crystal; space group; functional; result
Pu2NiBaN4; Cmcm, #63; r2SCAN; "states at the Fermi level per eV per atom of its element (Ba 5d) 0.083; states at the Fermi level per eV per atom of its element (Ni 3d) 0.43; states at the Fermi level per eV per atom of its element (Pu 6d) 0.092; states at the Fermi level per eV per atom of its element (Pu 5f) 0.94; states at the Fermi level per eV per atom of its element (N 2p) 0.072"
Al6PtMg2; P-3m1, #164; r2SCAN; "states at the Fermi level per eV per atom of its element (Pt 5d) 0.18; states at the Fermi level per eV per atom of its element (Al 3p) 0.26"
AgPt8Y3; R3m, #160; r2SCAN; "states at the Fermi level per eV per atom of its element (Y 4d) 0.42; states at the Fermi level per eV per atom of its element (Pt 5d) 0.43; states at the Fermi level per eV per atom of its element (Ag 4d) 0.030"
PdNi3Ti3As4; Pm, #6; r2SCAN; "states at the Fermi level per eV per atom of its element (Ti 3d) 0.45; states at the Fermi level per eV per atom of its element (Ni 3d) 0.18; states at the Fermi level per eV per atom of its element (Pd 4d) 0.087; states at the Fermi level per eV per atom of its element (As 4s) 0.005; states at the Fermi level per eV per atom of its element (As 4p) 0.067"
In8SnBi2; Immm; r2SCAN; "states at the Fermi level per eV per atom of its element (In 5s) 0.12; states at the Fermi level per eV per atom of its element (In 5p) 0.25; states at the Fermi level per eV per atom of its element (Sn 5s) 0.057; states at the Fermi level per eV per atom of its element (Sn 5p) 0.41; states at the Fermi level per eV per atom of its element (Bi 6s) 0.038; states at the Fermi level per eV per atom of its element (Bi 6p) 0.35"
TlMg5Sc6; Cmmm, #65; r2SCAN; "states at the Fermi level per eV per atom of its element (Sc 3d) 1.25; states at the Fermi level per eV per atom of its element (Tl 6s) 0.009; states at the Fermi level per eV per atom of its element (Tl 6p) 0.22"
Ni3Y2Si; P6_3/mmc, #194; r2SCAN; "states at the Fermi level per eV per atom of its element (Y 4d) 0.45; states at the Fermi level per eV per atom of its element (Ni 3d) 0.47; states at the Fermi level per eV per atom of its element (Si 3p) 0.37"
HfIn2; Cmmm; r2SCAN; "states at the Fermi level per eV per atom of its element (Hf 5d) 0.59; states at the Fermi level per eV per atom of its element (In 5s) 0.038; states at the Fermi level per eV per atom of its element (In 5p) 0.13"
Fe8V4Y; I4/mmm, #139; r2SCAN; "states at the Fermi level per eV per atom of its element (Y 4d) 0.42; states at the Fermi level per eV per atom of its element (V 3d) 0.70; states at the Fermi level per eV per atom of its element (Fe 3d) 0.29"
In15SnO24; C2; r2SCAN; "states at the Fermi level per eV per atom of its element (In 5s) 0.028; states at the Fermi level per eV per atom of its element (In 5p) 0.013; states at the Fermi level per eV per atom of its element (Sn 5s) 0.048; states at the Fermi level per eV per atom of its element (Sn 5p) 0.007; states at the Fermi level per eV per atom of its element (O 2p) 0.013"
Os7Ra2O18; P-1, #2; r2SCAN; "states at the Fermi level per eV per atom of its element (Ra 6d) 0.038; states at the Fermi level per eV per atom of its element (Os 5d) 0.76; states at the Fermi level per eV per atom of its element (O 2p) 0.15"
Zn4Pt2Ba; P4_2/mnm, #136; r2SCAN; "states at the Fermi level per eV per atom of its element (Ba 5d) 0.34; states at the Fermi level per eV per atom of its element (Pt 5d) 0.15; states at the Fermi level per eV per atom of its element (Zn 3d) 0.006"
ZnPtScY; F-43m, #216; r2SCAN; "states at the Fermi level per eV per atom of its element (Y 4d) 0.53; states at the Fermi level per eV per atom of its element (Sc 3d) 0.59; states at the Fermi level per eV per atom of its element (Pt 5d) 0.19; states at the Fermi level per eV per atom of its element (Zn 3d) 0.009"
Zr3AgBa4O12; Im-3m, #229; r2SCAN; "states at the Fermi level per eV per atom of its element (Ag 4d) 1.03; states at the Fermi level per eV per atom of its element (Ba 5d) 0.002; states at the Fermi level per eV per atom of its element (Zr 4d) 0.062; states at the Fermi level per eV per atom of its element (O 2p) 0.15"
TaPtMgO6; P4_2nm, #102; r2SCAN; "states at the Fermi level per eV per atom of its element (Pt 5d) 0.77; states at the Fermi level per eV per atom of its element (Ta 5d) 0.059; states at the Fermi level per eV per atom of its element (O 2p) 0.26"
Al3PtLu3Si2; P-62m, #189; r2SCAN; "states at the Fermi level per eV per atom of its element (Lu 5d) 0.50; states at the Fermi level per eV per atom of its element (Lu 4f) 0.003; states at the Fermi level per eV per atom of its element (Pt 5d) 0.27; states at the Fermi level per eV per atom of its element (Al 3p) 0.23; states at the Fermi level per eV per atom of its element (Si 3p) 0.15"